Computed values

reaction Ru(PhEt)(chd)* → Ru(chd)* + PhEt* on Ru(0001) precovered with 10.1 H per nm², 1.59 nm² cell, PhEt: ethylbenzene, chd: 1,3-cyclohexadiene by RPBE//rev-vdW-DF2 (remark: the search may have missed a lower arrangement of the layer; the path may rise further; only an estimate, as no saddle converged; the reactant is unbound in this method, so this means little) → forward activation barrier from the adsorbed reactant 1.51 eV
reaction Ir(MeCp)(cod)* → Ir(cyclo[CCH2CH2CHCHCH2CH2CH])(MeCp)* + H* on Ir(111) precovered with 5.6 NH per nm², 1.61 nm² cell, cod: 1,5-cyclooctadiene by r2SCAN+rVV10//rev-vdW-DF2 (remark: the same calculation in rev-vdW-DF2 missed its lab check on clean surfaces' barriers; the layer has a lower arrangement that the search missed; the search may have missed a lower arrangement of the layer) → forward activation barrier from the adsorbed reactant 0.99 eV
the reaction CH2C* → CH2* + C* on Mo(111) by RPBE//rev-vdW-DF2 → forward activation barrier from the adsorbed reactant 0.97 eV
the reaction CH3CH* → CH3* + CH* on Rh(111) by r2SCAN+rVV10//rev-vdW-DF2 (remark: the same calculation in rev-vdW-DF2 missed its lab check; the slab's lower magnetic state isn't used) → forward activation barrier from the adsorbed reactant 0.92 eV
H loss from CHNH2* to give CNH2* and H* on the Si-terminated (10-11) facet of hexagonal-phase MoSi2 by rev-vdW-DF2 (remark: this method missed its lab check) → forward activation barrier from the adsorbed reactant 0.71 eV
surface reaction cyclo[CH2CH2CH2CHCH](ads) → cyclo[CH2CH2CHCHCH](ads) + H(ads) on MnP-type RhSi(011) (Si termination, b < a < c setting) by RPBE//rev-vdW-DF2 → forward activation barrier from the adsorbed reactant 0.81 eV, saddle-point energy with respect to the gaseous reactant 0.70 eV
formation of TiCl3* and CH2* from Ti(CH2)Cl3* on (021)-oriented C49-TiSi2 with silicon termination (axis convention a < c < b) by optB88-vdW//rev-vdW-DF2 (remark: the same calculation in rev-vdW-DF2 missed its lab check) → forward activation barrier from the adsorbed reactant 0.40 eV
the reaction Pt(CH2)(CH3)* → Pt(CH3)* + CH2* on Si-terminated PtSi(011) (axes b < a < c) by RPBE//rev-vdW-DF2 → forward activation barrier from the adsorbed reactant 0.43 eV
the reaction CH3C(C)CH2* → CH2C(C)CH2* + H* on Mo/N-terminated β-Mo2N(001) by optB88-vdW//rev-vdW-DF2 (remark: the same calculation in rev-vdW-DF2 missed its lab check) → forward activation barrier from the adsorbed reactant 0.43 eV
the reaction CH3CHCHC* → CH2CHCHC* + H* on Ni(111) by r2SCAN+rVV10//rev-vdW-DF2 (remark: the same calculation in rev-vdW-DF2 missed its lab check) → forward activation barrier from the adsorbed reactant 0.35 eV
decomposition of chemisorbed or physisorbed Ti(NH2)F3 to surface-bound Ti(NH2)F2 and F on N/Ti-terminated TiN(100) by RPBE//rev-vdW-DF2 → forward activation barrier from the adsorbed reactant 1.78 eV
CH3C(CH)NCHCHNC(CH)CH3* dissociation into CH3C(CH)NCHCHN* and CH3CCH* on the Al/Ni-terminated NiAl(110) surface by optB88-vdW//rev-vdW-DF2 (remark: the same calculation in rev-vdW-DF2 missed its lab check) → forward activation barrier from the adsorbed reactant 1.44 eV